| Formula | System | Functional | Remark | Barrier for a nearby molybdenum atom to jump into the vacant site [eV] |
|---|---|---|---|---|
| molybdenum vacancy in amorphous MoN | mean of the per-site values | PBEsol on r2SCAN geometries | not checked against measurements; a learned potential made the glass; sites were chosen for an easy hop of the host's atom | 1.31 |